Computed values

## Ga-Zn-O in the amorphous phase (Ga:Zn at. ratio 5:1), O atom (bonded to 3 Ga; 3.29 Å from the defect) at interstitial H (charge +1; as a hydroxyl; nearest metals Ga at 2.3 Å, Ga at 2.4 Å, Ga at 2.5 Å, Ga at 2.6 Å and Ga at 3.4 Å)
r²SCAN results
remark: such values missed their lab check; a learned potential made the glass; includes a lasting rearrangement of the glass
¹⁷O NMR quadrupolar coupling parameter C_Q: 6.68 MHz
η_Q: 0.06

## a Si dangling bond (backed by three C) with added Br near the interface of SiO2 on the polar faces of 4H-SiC, 0.8 Å into the 4H-SiC from interface 1, the Si face, (0001), of 4H-SiC against SiO2
HSE results
remark: one site in one model; the site was built around H, so may be tight; a lower structure may be missing; its depth differs with its charge; not checked against measurements
passivation reaction energy E_r w.r.t. Br2 molecules, with the Fermi energy at the centre of the 4H-SiC band gap (negative values exothermic): -0.46 eV
reaction energy of passivation by HBr with 1/2 H2 released (negative if exothermic), E_F at mid-gap of 4H-SiC: 0.08 eV

## Ta (space group No. 229), vacancy-trapped sulfur, S neighboring 5 Ta, incl. vacancy formation, μ_S from H2S with H2 as product
r²SCAN results
remark: not checked against measurements
solution energy without ZPE correction: 0.29 eV
E_sol (with ZPE): 0.19 eV

## gas-phase reaction VOCl3 + HCOOH → VO(HCOO)Cl2 + HCl
r2SCAN-D4//ωB97X-D3(BJ) results
remark: the same calculation in ωB97M-V missed its lab check on transition metals' reaction enthalpies
Δ_rH(298 K): 18.8 kJ/mol

## HF* → F* + H* on Al-terminated Al3Ti(110) with 15.0 F/nm² preadsorbed, slab cell with a surface area of 1.4 nm²
harmonic transition-state theory on r2SCAN+rVV10//rev-vdW-DF2 results
remark: the same calculation in rev-vdW-DF2 missed its lab check on clean surfaces' barriers; the surface itself rearranges; the layer rearranges into a higher form than its reference, and a lower one may exist; an adsorbed state may be short-lived; the layer has a lower arrangement that the search missed; the barrier may be too high, as the path starts above the reactants' lowest state; counts from the reactant's rearranged layer; the top may be too high, as its layer is in a higher form than the reactant's; may include a further rebuilding of the surface; a lower path, on which other bonds change too, may exist; the saddle is mainly another motion than the bond's breaking
log10 of the reverse reaction rate per site in s⁻¹ at unit coverages and 300 °C: -18.3

## c-Si (Fd-3m) at a substitutional Be doping level of 3.9×10²⁰ cm⁻³ (atomic fraction 0.781%), neutral dopants arranged periodically, fixed undoped r2SCAN cell, without spin-orbit interaction
HSE06 on r2SCAN geometries results
remark: this method missed its lab check; the mass is rough, as the band is strongly mixed
hole Drude effective mass: 0.393 m₀
bare plasma frequency ω_p: 1.65 eV

## amorphous indium gallium zinc oxide with an atomic ratio of In:Ga:Zn = 2:3:1, O atom (neighbours Ga at 1.85 Å (which has 4 O), Ga at 1.85 Å (5 O), In at 2.12 Å (3 O); 4.66 Å from the defect) at an O vacancy holding one H (charge 0; as H on metal; the missing O was bonded to 1 In and 2 Ga; nearest metals Ga at 1.8 Å, Ga at 2.0 Å, In at 2.5 Å, In at 2.6 Å and Ga at 3.5 Å)
LAK on r2SCAN geometries results
remark: a learned potential made the glass; it may ionize in a larger cell; this form is never the stable one in HSE06
s-channel spin population in the atom's projector augmented-wave sphere: 0.009 electrons
p-orbital spin population in the atom's PAW sphere: 0.042 electrons

## MFM capacitor at 0 V (ferroelectric: Pca21 Hf0.5Zr0.5O2 (111), both electrodes: Pt (111)), 6 cation planes thick, ordered alloy, fcc Pt strained to fit the film, abrupt single-domain model, polarization counted from cubic fluorite, with 1/2 N added for each outermost cation at its top interface, polarized toward the top interface, planes counted from the interface that the polarization points away from
r2SCAN+rVV10 results
remark: not checked against measurements; an electrode reconstructed
mean net Bader charge on the cations of cation layer 1: 2.62 e
mean net Bader charge on the cations of cation layer 2: 2.67 e
mean net Bader charge on the cations of cation layer 3: 2.67 e
mean net Bader charge on the cations of cation layer 4: 2.67 e
mean net Bader charge on the cations of cation layer 5: 2.67 e
mean net Bader charge on the cations of cation layer 6: 2.63 e

## vacancy-compensated Sr-doped Pca2₁ Hf0.75Zr0.25O2, Sr on 3.12% of cation sites and vacancies on 1.56% of O sites, stress-free, one Hf23Zr8SrO63 SQS, homogeneous ferroelectric reversal, oxygen shifting across the cation planes via the Pbcm phase
HSE06 on r2SCAN+rVV10 geometries results
calculated energy gap (at the transition state): 4.98 eV

## HfF4 surface with (100) orientation, reaction Hf* + 4 F* + 4 iPrOH(g) → Hf vacancy + Hf(OiPr)4(g) + 4 HF(g) at a top Hf atom (originally bonded to 6 F), 1.52 nm² slab cell
rev-vdW-DF2//r2SCAN+rVV10 results
remark: r2SCAN+rVV10 missed its lab check on which materials etch
overall reaction energy per removed atom: 4.36 eV

## 4H-SiC (space group P63mc), Cd on Si's site, 4H polytype, charge -1, spin 1/2, on the hexagonal site of Si, about C1 symmetry, nucleus: Si with 4 C at 1.84 to 1.89 Å, 1.84 Å from the atom with the most spin, mean of 2 alike
HSE results
spin density integrated over the atom's Voronoi cell: 0.002 electrons
net s-electron spin within the atom's projector augmented-wave sphere: -0.003 electrons
p-orbital spin population in the atom's PAW sphere: -0.007 electrons
integrated d spin density inside the atomic PAW sphere: 0.008 electrons

## amorphous indium gallium zinc oxide with an atomic ratio of In:Ga:Zn = 1:2:1, O atom (bonded to 2 In and 1 Ga; 2.96 Å from the defect) at interstitial H (charge -1; as H on metal; nearest metals In at 1.7 Å, Ga at 1.8 Å, Ga at 2.5 Å, Zn at 3.1 Å and Ga at 3.4 Å)
r²SCAN results
remark: not checked against measurements; a learned potential made the glass; usually not the lowest form at this charge; includes a lasting rearrangement of the glass; without the cell's charged background, about 0.2 eV higher per unit of positive charge; with the core hole its sign may differ
initial-state O 1s core-level binding energy shift relative to the O average in the defect-free film: -0.37 eV
initial-state contribution to the O 1s binding energy shift, referenced to the same atom with no defect present: 0.11 eV

## subsurface interstitial S under the Al-terminated Al3Ta(110) surface, 1.4 S atoms/nm², most stable site 2.15 to 5 Å deep
RPBE on rescaled rev-vdW-DF2 geometries results
remark: the same calculation in rev-vdW-DF2 missed its lab check on pure metals; metastable, as a structure with a displaced host atom lies over 1 eV lower
sulfur absorption energy from H2S gas with release of H2 gas (positive = endothermic): 3.95 eV
energy referenced to sulfur adsorbed on the surface: 5.48 eV

## monoclinic HfO2, fluorine-niobium pair (F_i–Nb_Hf), charge -1, spin 1/2, about C1 symmetry, nucleus: O with 2 Hf at 2.04 to 2.05 Å and 1 Nb at 2.09 Å, 2.09 Å from the atom with the most spin
DD-PBE0 on HSE06 geometries results
remark: the sign means little, as η is near 1
nuclear quadrupole coupling constant of ¹⁷O: 1.46 MHz

## B1 MgO, fluorine-aluminum pair (FO–AlMg), charge 0, atom: F with 5 Mg at 1.81 to 2.36 Å, part of the defect
HSE06 ΔSCF on r2SCAN geometries results
remark: such values missed their lab check, which had only other elements
F 1s XPS chemical shift vs. F on the O site (q = +1): -2.37 eV

## clean anatase TiO2(101) surface, ordered monolayer of the carboxylic acid C12H24O3 (R-COOH → RCOO* + H*, R = 11-hydroxyundecyl, H* on a surface anion), coverage 5.17 molecules nm⁻², 2 per surface cell
rev-vdW-DF2 results
remark: this kind of calculation missed its lab check
adlayer thickness from the outermost atom of the uncoated surface to that of the adsorbates, disregarding hydrogen: 15.5 angstrom

## diamond-cubic Ge (space group No. 227), fluorine-gallium pair (F_i–Ga_Ge), at the measured lattice, charge 0, C1 but nearly Cs symmetry, local vibrational mode: the highest of 2, mainly a stretch of Ge-F
GGA-PBEsol results
harmonic mode frequency ω (64-site supercell, Brillouin zone sampled at one point): 497 cm-1

## zinc blende GaP (space group No. 216), substitutional chlorine on the phosphorus site (ClP), neutral charge state, relaxed off-site Cl, defect density 1e20 cm^-3
PBEsol (partly with r2SCAN force constants) + T-matrix and Boltzmann transport results
remark: the same calculation in r2SCAN missed its lab check; rough, as an atom is too loosely held to be harmonic
mean phonon relaxation rate due to defect scattering at 0.5 THz: 0.19 ns⁻¹
mean phonon relaxation rate due to defect scattering at 1 THz: 5.1 ns⁻¹
mean phonon relaxation rate due to defect scattering at 1.5 THz: 120 ns⁻¹
mean phonon relaxation rate due to defect scattering at 2 THz: 180 ns⁻¹
mean phonon relaxation rate due to defect scattering at 3 THz: 79 ns⁻¹

## intermediate in the gas-phase protonolysis reaction Ta(NH2)I4 + NH3 → Ta(NH2)2I3 + HI, multiplicity = 1, with the newly formed Ta-N bond, the pre-existing H-N bond and no other reacting bond
PBE0-D3(BJ)//ωB97X-D3(BJ) results
remark: not checked against measurements
enthalpy relative to the separated reactants at 298 K: -11.9 kJ/mol

## rutile SnO2 (space group P42/mnm), N on O's site next to Sb on Sn's site, charge +1, spin 1/2, about Cs symmetry, nucleus: Sb with 5 O at 1.98 to 2.01 Å and 1 N at 2.07 Å, part of the defect, 2.07 Å from the atom with the most spin
DD-PBE0 on HSE06 geometries results
C_Q(¹²¹Sb): 125 MHz
spin density integrated over the atom's Voronoi cell: -0.006 electrons

## gas-phase ligand exchange between BBr3 and AlI3 to form BBr2I and AlBrI2
transition-state theory with Eckart tunneling on PBE0-D3(BJ)//ωB97X-D3(BJ) results
remark: not checked against measurements; overstated, as the saddle lies below the reactants
log₁₀[k_∞(100 °C)/(cm³ molec⁻¹ s⁻¹)]: -12.4
log₁₀[k_∞(200 °C)/(cm³ molec⁻¹ s⁻¹)]: -13.1
log₁₀[k_∞(300 °C)/(cm³ molec⁻¹ s⁻¹)]: -13.6
log₁₀[k_∞(400 °C)/(cm³ molec⁻¹ s⁻¹)]: -13.9

## RuTi (space group No. 221), vacancy-mediated sodium diffusion, occupying the Ti lattice site, associated with a missing Ti atom
RPBE on r2SCAN geometries results
remark: not checked against measurements; may not be converged with the cell's size
solute–vacancy binding enthalpy at 0 K (positive when the pair is bound): -0.38 eV

## H2O* → OH* + H* on Ru(0001) at a MeCp precoverage of 1.9 nm⁻², slab cell with a surface area of 1.59 nm²
optB88-vdW//rev-vdW-DF2 results
remark: not checked against measurements
reaction energy at infinite separation of the adsorbed species: -0.62 eV

## Si0.5Ge0.5(100)-(2×1), with one F on each dimer atom, etch step (*Ge)(*Si)(*SiF)GeF + HF(g) → (*Ge)(*Si)GeF2 + *SiHF (HF breaking the Ge-Si dimer bond), at the Ge that starts bonded to F at 1.75, Si at 2.40, Si at 2.47 and Ge at 2.44 Å, whose 2.47 Å bond breaks, 1.22 nm² cell
rev-vdW-DF2//r2SCAN+rVV10 results
remark: r2SCAN+rVV10 missed its lab check on barriers; one random arrangement of the alloy
E_act (adsorbed reactants → TS): 1.55 eV
energy of the transition state with respect to the infinitely separated reactants: 1.04 eV
reverse barrier: 1.76 eV

## ordered Mg0.5Zn0.5O (space group No. 26), substitutional tantalum on the zinc site (TaZn), alloy with an ordered atomic arrangement
r2SCAN with HSE06 band edges results
remark: a further charge may be stable
lower end of the stable charge-state range: 1 e

## GeSe2 in the amorphous state, one NH3 molecule
PBE0-D3(BJ) on r2SCAN+rVV10 geometries results
remark: not checked against measurements; a learned potential made the glass; in some cells a lower path may be missing, or the top is approximate, as no saddle converged, or one of the path's saddles is unconfirmed, so the barrier may be too low
overall permeation barrier along the optimal minimum-energy path (MEP) through the glass, referenced to the isolated gas species (5-cell median): 0.23 eV

## α-cristobalite SiO2(101) with 4.9 single silanols per nm², band of the O-H stretch of hydrogen-bonded OH bonded to Si (2 modes per cell) at the reacting site before the step Hf-O-H* + GaMe3 → Hf-O-GaMe2* + CH4 (earlier: HfCl4 binds at O-H and loses Cl as HCl, then H2O replaces the grafted group's Cl with OH, releasing HCl (three times)), 1.6 nm² cell
rev-vdW-DF2 results
remark: not checked against measurements
IR intensity per cell with the field normal to the surface: 440 km/mol

## Ga2O3 in the amorphous state, O atom (bonded to 4 Ga; 3.90 Å from the defect) at an O vacancy (charge +2; the missing O was bonded to 4 Ga; nearest metals Ga at 2.1 Å, Ga at 2.2 Å, Ga at 2.3 Å, Ga at 2.5 Å and Ga at 3.4 Å)
r²SCAN results
remark: such values missed their lab check; a learned potential made the glass
¹⁷O NMR quadrupolar coupling parameter C_Q: 3.55 MHz
η_Q: 0.72

## the reaction MoO2(acac)2* → MoO2(CH3C(O)CHC(CH2)O)(acac)* + H* on Mo(321) precovered with 7.8 H per nm², 1.67 nm² cell, acac: acetylacetonate
harmonic transition-state theory on RPBE//rev-vdW-DF2 results
remark: the barrier may be far too high, as the path may not begin at the reactant's lowest pose; may be too fast, as any rise to the separated fragments isn't counted; further bonds break past the saddle
log10(k_f/s⁻¹) at 200 °C: 4.4
log10(k_f/s⁻¹) at 300 °C: 5.9
log10(k_f/s⁻¹) at 400 °C: 7.0
log10 of the reactive sticking coefficient at 300 °C, neglecting site blocking by the layer: 0.0

## amorphous indium gallium zinc oxide with an atomic ratio of In:Ga:Zn = 2:1:3, Zn atom (bonded to 4 O at 1.88 to 2.14 Å), undefected host, quenched structure no. 3
HSE06 on r2SCAN geometries results
remark: such values missed their lab check; a learned potential made the glass
⁶⁷Zn NQCC (C_Q): -30.4 MHz

## decomposition of RhCl3* to RhCl2* + Cl* over Al/Rh-terminated RhAl(110) in the presence of coadsorbed CH3 (7.9 nm⁻²), slab cell with a surface area of 1.01 nm²
optB88-vdW//rev-vdW-DF2 results
remark: the same calculation in rev-vdW-DF2 missed its lab check on clean surfaces' barriers
coverage-induced shift of the transition-state energy from its clean-surface value, both relative to the gas phase: 3.16 eV

## transition state of the gas-phase oxidative addition Rh(EtCp)(CO) + HF → RhH(EtCp)F(CO), singlet reaction channel
ωB97X-D3(BJ) results
F-H distance (breaking bond): 1.34 angstrom
F-H Mayer bond order (breaking bond): 0.32
bond-forming Rh···F distance: 2.11 angstrom
Mayer bond order of the incipient Rh···F bond: 0.38
bond-forming Rh···H distance: 1.59 angstrom
Mayer bond order of the incipient Rh···H bond: 0.59